Calculations on the complex-formation step [In(NO₃)₂(H₂O)₄]⁺ + NO₃⁻ → [In(NO₃)₃(H₂O)₃] + H₂O in aqueous medium (ligand, in any protonation state: nitrate) with ωB97M-V/SMD//B3LYP-D4 with 12 explicit outer waters (remark: this method missed its lab check; the method's mean absolute error on like measurements is 1.8 log units; a species may have a lower form) yield a common logarithm of the equilibrium binding constant at 25 °C of -1.1 and a ΔG°_rxn(25 °C) of 6.1 kJ/mol.
With ωB97M-V/C-PCM//B3LYP-D4 with no outer waters, we obtain for the complexation reaction [Fe(H₂O)₆]³⁺ + C₇H₃NO₄²⁻ = [Fe(C₇H₃NO₄)(H₂O)₃]⁺ + 3 H₂O in water (ligand, in any protonation state: dipicolinate) (remark: the same calculation in ωB97M-V/SMD missed its lab check) a common logarithm of the equilibrium binding constant at 25 °C of 46.9.
Calculations on the substitution of NH₃ for H₂O in aqueous [Fe(NH₃)₅(H₂O)]²⁺ to form [Fe(NH₃)₆]²⁺ with ωB97M-V/SMD//B3LYP-D4 with no outer waters (remark: this method missed its lab check; the method's mean absolute error on like measurements is 8.1 log units) yield a common logarithm of the equilibrium binding constant at 25 °C of 1.4 and a ΔG°_rxn(25 °C) of -7.7 kJ/mol.
Calculations on the substitution of H₂O in [Zn(H₂O)₆]²⁺ by Cl⁻ to give [ZnCl(H₂O)₅]⁺ in water with PBE0-D3(BJ)/SMD//B3LYP-D4 with 12 explicit outer waters (remark: the same calculation in ωB97M-V/SMD missed its lab check; the method's mean absolute error on like measurements is 2.2 log units) yield a common logarithm of the equilibrium binding constant at 25 °C of 1.0.
Calculations on the aqueous equilibrium [Ce(H2O)9]⁴⁺ + HPO4²⁻ ⇌ [Ce(H2PO4)(OH)(H2O)6]²⁺ + 2 H2O (ligand, in any protonation state: phosphate) with r2SCAN-D4/SMD//B3LYP-D4 with no outer waters (remark: the same calculation in ωB97M-V/SMD missed its lab check; the method's mean absolute error on like measurements is 8.8 log units) yield a common logarithm of the equilibrium binding constant at 25 °C of 30.9.
With r2SCAN-D4/SMD//B3LYP-D4 with no outer waters, we obtain for the aqueous equilibrium [Cu(C2O4)(H2O)]⁻ + C2O4²⁻ ⇌ [Cu(C2O4)2]³⁻ + H2O (ligand, in any protonation state: oxalate) (remark: the same calculation in ωB97M-V/SMD missed its lab check; the method's mean absolute error on like measurements is 8.8 log units) a common logarithm of the equilibrium binding constant at 25 °C of 4.1.
With r2SCAN-D4/SMD//B3LYP-D4 with 12 explicit outer waters, we obtain for the substitution of C₂H₃N₃ for H₂O in aqueous [Ru(H₂O)₆]²⁺ to form [Ru(C₂H₃N₃)(H₂O)₅]²⁺ (ligand, in any protonation state: 1,2,4-triazole) (remark: the same calculation in ωB97M-V/SMD missed its lab check; the method's mean absolute error on like measurements is 1.9 log units; a structure keeps a stray imaginary mode) a common logarithm of the equilibrium binding constant at 25 °C of 10.7.
With LC-ωPBE-D3(BJ)/SMD//B3LYP-D4 with no outer waters, we obtain for the aqueous equilibrium [Ga(NH3)5(H2O)]³⁺ + NH3 ⇌ [Ga(NH3)6]³⁺ + H2O (remark: the same calculation in ωB97M-V/SMD missed its lab check; the method's mean absolute error on like measurements is 8.8 log units) a common logarithm of the equilibrium binding constant at 25 °C of 5.0.
With ωB97M-V/C-PCM//B3LYP-D4 with no outer waters, we obtain for the substitution of C₂H₃N₃ for H₂O in aqueous [Cu(H₂O)₆]²⁺ to form [Cu(C₂H₃N₃)(H₂O)₅]²⁺ (ligand, in any protonation state: 1,2,3-triazole) (remark: the same calculation in ωB97M-V/SMD missed its lab check) a common logarithm of the equilibrium binding constant at 25 °C of 4.9.
Calculations on the reaction [Cu(H₂O)₆]²⁺ + C₂H₂N₃⁻ ⇌ [Cu(C₂H₂N₃)(H₂O)₄]⁺ + 2 H₂O in aqueous solution (ligand, in any protonation state: 1,2,3-triazole) with ωB97M-V/C-PCM//B3LYP-D4 with no outer waters (remark: the same calculation in ωB97M-V/SMD missed its lab check) yield a common logarithm of the equilibrium binding constant at 25 °C of 15.4.
With ωB97M-V/C-PCM//B3LYP-D4 with no outer waters, we obtain for the substitution of C₂H₃N₃ for H₂O in aqueous [Ni(H₂O)₆]²⁺ to form [Ni(C₂H₃N₃)(H₂O)₅]²⁺ (ligand, in any protonation state: 1,2,3-triazole) (remark: the same calculation in ωB97M-V/SMD missed its lab check; a structure keeps a stray imaginary mode) a common logarithm of the equilibrium binding constant at 25 °C of 3.2.
With r2SCAN-D4/SMD//B3LYP-D4 with no outer waters, we obtain for the aqueous-phase ligand exchange [Pb(NO₃)(H₂O)₄]⁺ + NO₃⁻ → [Pb(NO₃)₂(H₂O)₂] + 2 H₂O (ligand, in any protonation state: nitrate) (remark: the same calculation in ωB97M-V/SMD missed its lab check; the method's mean absolute error on like measurements is 8.8 log units; a structure keeps a stray imaginary mode) a common logarithm of the equilibrium binding constant at 25 °C of 4.7.